DFT results

| formula | symmetry | system | functional | lowest optical phonon at the zone centre (negative if imaginary) [cm⁻¹] |
|---|---|---|---|---|
| intermetallic SrGa2 | P6/mmm, #191 | +3% uniaxial strain parallel to [1-100] | MACE-MPA-0 (machine-learned potential) | 83.53 |